DFT results

Hf<sub>18.6</sub>Zr<sub>9</sub>Al<sub>5.2</sub>La<sub>1.7</sub>O<sub>65.5</sub> glass was studied in r²SCAN+rVV10 (remark: a learned potential made the glass), where its harmonic heat capacity (500 K) equals 0.399 J/(g K) and its harmonic heat capacity (600 K) equals 0.413 J/(g K). Within r²SCAN+rVV10, GaSe glass (atomic ratio Ga:Se = 17:83) (remark: a learned potential made the glass) is found to have a harmonic heat capacity (100 K) of 0.228 J/(g K), a harmonic heat capacity (150 K) of 0.270 J/(g K), a harmonic heat capacity (200 K) of 0.290 J/(g K), a harmonic heat capacity (250 K) of 0.300 J/(g K), a harmonic heat capacity (300 K) of 0.307 J/(g K) and a harmonic heat capacity (400 K) of 0.313 J/(g K). Within r²SCAN+rVV10, Si<sub>16.2</sub>Al<sub>11.5</sub>Ca<sub>8.1</sub>B<sub>6.8</sub>O<sub>35.5</sub>N<sub>21.8</sub> glass (remark: a learned potential made the glass) is found to have a harmonic heat capacity (100 K) of 0.253 J/(g K), a harmonic heat capacity (150 K) of 0.411 J/(g K), a harmonic heat capacity (200 K) of 0.545 J/(g K), a harmonic heat capacity (250 K) of 0.658 J/(g K), a harmonic heat capacity (300 K) of 0.750 J/(g K) and a harmonic heat capacity (400 K) of 0.886 J/(g K). amorphous Co91Ta5Zr4 was studied in r²SCAN (remark: a learned potential made the glass; some cells are partly ordered), where its harmonic heat capacity (100 K) equals 0.215 J/(g K), its harmonic heat capacity (150 K) equals 0.285 J/(g K), its harmonic heat capacity (200 K) equals 0.319 J/(g K), its harmonic heat capacity (250 K) equals 0.338 J/(g K), its harmonic heat capacity (300 K) equals 0.349 J/(g K) and its harmonic heat capacity (400 K) equals 0.360 J/(g K).